1. Ti<sub>3</sub>Ta<sub>2</sub>Al<sub>11</sub> (space group P4mm), uniaxial [100] strain of +3.6%, laterally clamped: PBE density of states within about 0.4 eV of the Fermi level 0.433 states/eV per atom